Computed values

According to PBEsol, Pd2PtTi (space group P4/mmm) has an intrinsic resistivity at 300 K of 10.3 micro-ohm cm.

According to HISS, Ag2MgSiSe4 (space group I-42m) has a K_0 of 54 GPa.

At the RS-DDH level, ordered Sr0.25Ca0.75O (space group Pm-3m) (+1% biaxial strain in the (001) plane) shows a calculated min. direct gap of 5.966 eV.

According to r2SCAN, SnCaK2GeS4 (space group Cm) has a mean high-frequency relative permittivity of 6.114 and a long-wavelength index of refraction (isotropic average) of 2.473.